Computed values

Sr$_4$CrV$_3$O$_{12}$ [Cmmm] was studied in HSE06, on the structure from r²SCAN+U, where its ε$_∞$ equals 6.16. Within DFT-r2SCAN, Li$_2$BeNb$_4$O$_8$ [R-3m] is found to have a computed E$_g$ of 1.9 eV. CdZnIn4Sn2As8 [P-4] was studied in DFT-HSE06, where its computed E$_g$ equals 0.2 eV. Within DFT-r2SCAN, Rb12WO6 [R-3] is found to have a V/N of 44 Å^3/atom.